* amorphous Ga-Zn mixed oxide with a molar Ga-to-Zn ratio of 5:1, Zn atom (neighbours O at 1.88, 1.92, 1.97 and 2.00 Å; nearest metal Ga at 3.00 Å; 2.52 Å from the defect) at interstitial H (charge +1; as a hydroxyl; nearest metals Ga at 2.5 Å, Ga at 2.5 Å, Zn at 2.5 Å, Zn at 2.5 Å and Ga at 2.6 Å): r²SCAN (remark: such values missed their lab check; a learned potential made the glass; includes a lasting rearrangement of the glass) ⁶⁷Zn quadrupole coupling constant (C_Q) 18.7 MHz, EFG asymmetry parameter η 0.17
* Y2CdGe2 (#127), geometry optimized at the r²SCAN level: HSE06 + Boltzmann transport with a constant mean free path (remark: the same calculation in r2SCAN missed its lab check) 1/(e·abs(mean RH)) at 295 K 1.08 ×10²² cm⁻³, Hall-effect mobility at 295 K per nm of carrier mean free path 1.85 cm²/Vs
* bare Mo(110), N atom (bonded to 2 C and Zr) of intact adsorbed Zr(NMe2)4, coverage 0.89 per nm²: r2SCAN+rVV10 shortest N–C bond length 1.44 angstrom, N-C bond length (max) 1.45 angstrom, N–Zr bond length 2.09 angstrom, height above the topmost non-hydrogen atom of the adsorbate-free surface 4.8 angstrom
* dimer-reconstructed clean (100) surface of germanium, p(2×2) with buckled dimers, etch step NF3(g) → F (on 1 Ge) + NF2 (on 1 Ge) (NF3 breaking its N-F bond), 1.28 nm² surface cell: RPBE//r2SCAN+rVV10 (remark: not checked against measurements) reactant adsorption energy before reaction (negative means binding) 0.18 eV, ΔE from the separated reactants to the product -2.49 eV
* CsCl-type LiAg, geometry optimized at the r²SCAN level: PBEsol + Boltzmann transport with a constant mean free path (remark: the same calculation in r2SCAN missed its lab check) 1/(e·abs(mean RH)) at 295 K 5.03 ×10²² cm⁻³, Hall-effect mobility at 295 K per nm of carrier mean free path 1.28 cm²/Vs
* Cu (#225), atomic H_ads on the (100) face, non-reconstructed (9 -1 1) slab, steps ∥ [011], 11.4 Å terraces, 7.6 Å of step per H atom: PBEsol (remark: not checked against measurements; the binding is too near zero to tell its sign) energetic preference for the best step site over the best terrace site (positive for accumulation at steps) 0.03 eV, change in step line energy upon H segregation from the terrace to the step edge -5 meV/Å, log₁₀(θ_step/θ_terrace) for the most favorable step and terrace sites in the dilute Boltzmann limit at 25 °C 0.6, log₁₀(θ_step/θ_terrace) for the most favorable step and terrace sites in the dilute Boltzmann limit at 200 °C 0.4, log₁₀(θ_step/θ_terrace) for the most favorable step and terrace sites in the dilute Boltzmann limit at 400 °C 0.3
* H⁺ fragment ion production via e⁻ + WH2Cl4 → WHCl4 + H⁺ + 2e⁻ in the gas phase: PBE0-D3(BJ)//ωB97X-D3(BJ) (remark: not checked against measurements) thermochemical threshold at 0 K 15.55 eV
* SiMe3Cl adsorbed on β-Si3N4(0001) with 6.0 OH and 6.0 NH per nm², molecular adsorption, coverage 0.67 nm⁻²: r2SCAN+rVV10 (remark: the surface is metastable, as it has a lower form) smallest H-acceptor separation among surface-donated O-H···Cl hydrogen bonds 2.25 angstrom, largest change in Si-Cl bond length on adsorption 0.040 angstrom
* gas-phase TS for protolytic formation of SiHCl2NHC(CH3)3 from SiH2Cl2 and (CH3)3CNH2 with release of H2, on the singlet surface: ωB97X-D3(BJ) H–H bond-forming distance 1.09 angstrom, Mayer bond order of the forming H-H bond 0.44
* AlN(0001) with 0.75 ML OH and 0.25 ML H2O on the top-layer Al atoms, band of the O-H stretch of hydrogen-bonded OH2 bonded to Al (the highest in wavenumber of 6 such; one mode per cell), cell area 1.0 nm²: r2SCAN+rVV10 (remark: not checked against measurements; the slab has an unscreened polarization field; noisy force constants) integrated IR absorption intensity per cell, polarised along the surface normal 4.6 km/mol
* gaseous CuCl(C2Me2), name: (2-butyne)chlorocopper: ωB97M-V//ωB97X-D3(BJ) E(cation, optimized) − E(cation, neutral geometry) -0.05 eV
* T-phase (P42/nmc) Hf0.5Zr0.5O2 (110) film with 4 layers of metal ions and vacuum on both sides, bare surfaces, symmetry constraints applied, alternating planes of hafnium and zirconium, indices for lattice parameters 3.6, 3.6 and 5.2 Å: r2SCAN on r2SCAN+rVV10 geometries (remark: not checked against measurements; keeps its phase only while its symmetry is held) surface energy per unit area (mean of both faces) 2.14 J m-2, ΔE_tot w.r.t. the bulk P21/c phase 988.1 meV per cation, magnitude of the vacuum-level offset between the two faces 0.00 eV
* low-density amorphous InGaZnO4 (5.53 g/cm³), O atom (bonded to 1 In, 1 Ga and 2 Zn; 3.38 Å from the defect) at interstitial H (charge -1; as H on metal; nearest metals Zn at 1.6 Å, In at 2.0 Å, Zn at 3.2 Å, Zn at 3.3 Å and In at 3.7 Å): LAK on r2SCAN geometries (remark: such values missed their lab check; a learned potential made the glass; usually not the lowest form at this charge) oxygen-17 quadrupolar coupling C_Q -2.04 MHz
* 2H-MoS2, Ru_Mo center: HSE06 (remark: less sure for a partly filled d or f shell) charge-state transition level (0/+1) referenced to the VBM 0.32 eV, donor ionization energy (0/+1) 1.13 eV
* the gas-phase dissociation Mo(dmae) → Mo + dmae, dmae: 2-dimethylaminoethoxo: ωB97M-V//ωB97X-D3(BJ) (remark: not checked against measurements) bond dissociation energy at 0 K 3.29 eV
* interstitial H in non-crystalline In-Ga oxide of metal ratio In:Ga = 1:2, site-averaged value: HISS + transition-state theory with r2SCAN prefactors (remark: a learned potential made the glass; not checked against measurements; in r2SCAN it would probably ionise first at some sites) base-10 logarithm of the transition-state-theory rate (per second) of the lowest-barrier H hop between metal neighbors, q = -1, 100 °C -0.2, base-10 logarithm of the transition-state-theory rate (per second) of the lowest-barrier H hop between metal neighbors, q = -1, 250 °C 3.6, base-10 logarithm of the transition-state-theory rate (per second) of the lowest-barrier H hop between metal neighbors, q = -1, 400 °C 5.7